Zn4MnSe4Te [I-4] by r²SCAN -> heat of formation -0.80 eV atom⁻¹
Ta2Ir5Co intermetallic [Amm2] by r²SCAN-L (remark: doubtful: it includes the strain energy of another functional's geometry) -> heat of formation -0.58 eV atom⁻¹
Sc2TaMn [Imm2] by r²SCAN -> heat of formation 0.13 eV atom⁻¹
YVSe4 (yttrium vanadium selenide) [I4_1/a] by HSE06 -> heat of formation -1.06 eV atom⁻¹
Ni3Au2AgGa2 intermetallic [Amm2] by OFR2 (remark: doubtful: it includes the strain energy of another functional's geometry) -> heat of formation -0.04 eV atom⁻¹
Mg2CdZnSe4 [Cm] by rVV10 (remark: doubtful: it includes the strain energy of another functional's geometry) -> heat of formation -0.93 eV atom⁻¹
Sc4PSeS2 [P2/m] by PBEsol -> heat of formation -1.84 eV atom⁻¹
C2Cl4N3As [Cmcm] by r²SCAN+D3(BJ) -> heat of formation -0.08 eV atom⁻¹
Sn6Ge7C3 [Pm] by r²SCAN -> heat of formation 0.47 eV atom⁻¹
C9H3F2NO2S [C2/c] by r²SCAN+D3(BJ) -> heat of formation -0.33 eV atom⁻¹
Sr3NbN3 (strontium niobium nitride) [Cmcm] by r²SCAN -> heat of formation -1.10 eV atom⁻¹
Ti9Mn3CN2 [P-3m1] by PBEsol -> heat of formation -0.63 eV atom⁻¹
NbMoCo10 intermetallic [R-3] by r²SCAN (remark: doubtful: it includes the strain energy of another functional's geometry) -> heat of formation 0.13 eV atom⁻¹
ZrTaCSn [P3m1], P3m1 site ordering, fraction of unlike pairs = 33% by MACE-MPA-0 (machine-learned potential) -> heat of formation -0.62 eV atom⁻¹
Hf3Ga2 intermetallic [P4/mbm] by MS-B86bl -> heat of formation -0.49 eV atom⁻¹
AgSn intermetallic [R-3m] by LDA -> heat of formation 0.10 eV atom⁻¹
WPbO4 (tungsten lead oxide) [P2_13] by r²SCAN -> heat of formation -2.05 eV atom⁻¹ [experiment: WPbO4 (I41/a): formation enthalpy -1.938 eV/atom (298 K)]
Cd2CuC10N4O8H14Cl4 [P-1] by r²SCAN+rVV10 -> heat of formation -0.67 eV atom⁻¹
La4CoAg2 intermetallic [C2/m] by PBEsol -> heat of formation -0.12 eV atom⁻¹
FePtPdCu intermetallic [F-43m] by r²SCAN -> heat of formation -0.23 eV atom⁻¹
InSn3 intermetallic [I-42d] by GAM -> heat of formation 0.20 eV atom⁻¹
Ni4Si (nickel silicide) [P4/nmm] by r²SCAN (remark: doubtful: it includes the strain energy of another functional's geometry) -> heat of formation -0.18 eV atom⁻¹
La4PtPS2 [P2/m] by r²SCAN -> heat of formation -1.96 eV atom⁻¹
GaBr2I [P6_3/mmc] by r²SCAN -> heat of formation -0.40 eV atom⁻¹
HgGaSbS [R3m] by r²SCAN -> heat of formation -0.29 eV atom⁻¹
Ca3Li4In2 intermetallic [C2/m] by PBEsol -> heat of formation -0.26 eV atom⁻¹
Hf3Ti2Se7Te3 [P3m1] by HSE06 (remark: doubtful: it includes the strain energy of another functional's geometry) -> heat of formation -1.26 eV atom⁻¹
Cu2C2N2TeSe [P3m1] by PBEsol -> heat of formation 0.34 eV atom⁻¹
Cu3BrI2 [Imm2] by PBEsol -> heat of formation -0.30 eV atom⁻¹
Ca4AgPd3Zn2 intermetallic [C2] by SG4 -> heat of formation -0.52 eV atom⁻¹
Cd4Cu2S5O [C2/m] by PBEsol -> heat of formation -0.32 eV atom⁻¹
La2YAlO6 (lanthanum yttrium aluminum oxide) [R-3] by r²SCAN -> heat of formation -3.68 eV atom⁻¹